Simulation summary

tetragonal CeScSb (I4/mmm) | PBEsol | lattice constant a: 4.404 Å | lattice constant c: 16.25 Å | density: 6.468 g/cm³ | mean distance to the nearest neighbour: 3.084 Å | shortest distance between two atoms: 3.024 Å
Sc2Pt4AlGe (Amm2) | r²SCAN | density of states within about 0.4 eV of the Fermi level: 0.289 states/eV per atom
tetragonal HfZr4Zn(110) surface (P4/mmm), 4.4 Å slab | r2SCAN+SOC | surface energy: 1.6 J/m²
BaSrCl4 (R-3m) | r²SCAN | lattice constant a: 5.075 Å | lattice constant c: 24.77 Å
hexagonal NbAu2(10-10) surface (P6/mmm), 8.0 Å slab | HSE06 | work function: 5.3 eV
monoclinic Sr2FeNbO6 (P2_1/c), neutral Sr-on-Nb antisite, supercell size: 40 atoms | PBEsol (remark: not the ground state; doubtful) | largest spin moment on one atom: 2.874 μB
hexagonal ZrTa2AlC2 (P6_3/mmc), neutral missing C atom, 48-atom cell, chemical potentials of the pure elements | r2SCAN+D3(BJ)-ATM | formation energy: 2.6 eV
SrCa2Te3 (Immm) | PET-OMat-S+D3(BJ) (machine-learned potential) | shear modulus (Hill average): 24.27 GPa | Young's modulus (Hill average): 60.65 GPa | Poisson's ratio (Hill average): 0.249 | longitudinal speed of sound in a polycrystal: 3.962 km/s | transverse speed of sound in a polycrystal: 2.289 km/s | elastic Debye temperature: 236.1 K
orthorhombic VNi3 (Pmmn) | MS1 (remark: doubtful: it includes the strain energy of another functional's geometry) | formation energy: -0.2 eV per atom
orthorhombic LuSn2(001) surface (Cmcm), 6.4 Å slab | BEEF-vdW | work function: 4.1 eV
tetragonal ordered Hg0.5Zn0.5Se(110) surface (I-42d), 6.3 Å slab | HSE06 | surface energy: 0.3 J/m²
monoclinic Lu2O3 (C2/m), P substituting for O (site 2 of 5), 1 in 18 | r²SCAN | substitution energy: 7.7 eV